Crystal & Symmetry & System & Theory & Lattice thermal conductivity along c at 300 K by the Boltzmann equation in r2SCAN+U [W/(m K)] \\
\hline
KNi2CoO6 & C2/m & temperature: 300 & r2SCAN+U & 5.60 \\
BaCu14O8 & P3121 & temperature: 300 & r2SCAN+U & 0.80 \\